Simulation summary

When the (10-11) 4H-Ag surface (4.2 Å film) is calculated with HSE06 hybrid DFT, the calculated E$_g$ is 0.00 eV. In experiments on bulk Ag (Fm-3m), the band gap is 0 eV (a metal, no gap).
When a cadmium-for-magnesium substitution (Cd$_{Mg}$) in cubic MgAg$_2$Zn intermetallic [Fm-3m] (1 in 8) is calculated with r2SCAN meta-GGA, the DOS near E$_F$ (about ±0.4 eV) is 0.264 states/eV per atom.
We ran r2SCAN meta-GGA on a platinum-for-gold substitution (Pt$_{Au}$) (site 2 of 3) in orthorhombic Sr$_2$Au$_4$InSn$_3$ intermetallic [C222] (1 in 12) and found that its DOS near E$_F$ (about ±0.4 eV) is 0.401 states/eV per atom.
We ran PET-OMat-S (machine-learned potential) on orthorhombic YGa$_4$ intermetallic [Imma] (remark: without LO-TO splitting) and found that its highest optical phonon frequency at Γ is 200 cm^-1.
We ran r2SCAN meta-GGA on a (0001)-oriented surface of rhombohedral NbMo$_6$ intermetallic [R-3m] (12.7 Å film) and found that its surface formation energy is 3.40 J/m².
When a germanium-for-phosphorus substitution (site 1 of 2) in NaYP₂O₇ [P2₁] (sublattice concentration 1/8) is calculated with r2SCAN meta-GGA, the total magnetic moment per cell is 1 Bohr magnetons and the highest spin moment of any atom is 0.416 Bohr magnetons.
When monoclinic H$_2$VO$_3$ [C2/c] is calculated with HSE06+D3(BJ), the calculated HOMO-LUMO gap is 3.135 eV and the highest spin moment of any atom is 0.808 Bohr magnetons.
We ran DFT (PBEsol) on a palladium-for-iron substitution (Pd$_{Fe}$) (8-fold site) in triclinic Fe$_3$Al$_2$Si$_3$ (iron aluminum silicide) [P-1] (1 in 12) and found that its total magnetic moment per cell is 1.954 Bohr magnetons and its highest spin moment of any atom is 0.424 Bohr magnetons.